| Compound | Symmetry | Theory | Remark | κ_l,avg at T = 300 K and grain size d = 20 nm from r²SCAN+U [W/mK] |
|---|---|---|---|---|
| MgV3O7 | Pnma, No. 62 | Boltzmann equation in r²SCAN+U | without scattering by spins | 1.81 |